Calculated properties

PBE+D3(BJ) gives Nb2WMoSe8 in Pmm2 (uniaxially strained by -1.5% along [001]) an E(ε) − E(0) of 2.304 meV per atom and a uniaxial stress (tension positive) of -2.402 GPa.
PET-OMat-S (machine-learned potential) gives Co2Al13Cd in Amm2 (remark: doubtful: it relaxed to a cell whose proportions differ from the given one's by over 8%) a cell volume per atom of 16.3 Å3/atom.
PBE gives Nb3B4 in Immm (biaxially strained by -2% in the (001) plane) a near-Fermi-level density of states (DOS, window half-width ≈ 0.2 eV) of 0.293 states/eV per atom, an E(ε) − E(0) of 16.59 meV per atom and an average in-plane stress (tensile positive) of -12.78 GPa.
PBEsol gives In3GaP2As2 in Amm2 a cell volume per atom of 25.4 Å3/atom.
PBE+U predicts that Na10EuPb12 in I-43m has a formation energy from the elements of -0.19 eV per atom.
PBEsol predicts that Y3Hf3CoHg2 in Amm2 (uniaxially strained by -0.8% along [010]) has a longest center-to-vertex distance in the Co coordination polyhedron of 2.946 Å and a mean transverse normal strain of 0.282 %.
PBEsol predicts that AgInAsCl in R3m has a theoretical direct band gap of 0.174 eV.
r2SCAN predicts that Ni3Sn3Si in Cm has a cell volume per atom of 16.4 Å3/atom.